DFT results

rev-vdW-DF2//r2SCAN+rVV10 predicts that the etch step (*Ge)2(*GeBr)GeBr + H2O(g) → (*Ge)2GeBr(OH) + *GeHBr (H2O breaking the Ge-Ge dimer bond) on Ge(100)-(2×1), with one Br on each dimer atom (1.28 nm² cell) (remark: r2SCAN+rVV10 missed its lab check on barriers) has a forward barrier from the adsorbed state of 1.65 eV, a transition state energy ETS referenced to the free reactants of 1.18 eV, a reverse barrier height of 0.21 eV and an overall Ea (max. rise from any state to a later state) of 1.65 eV.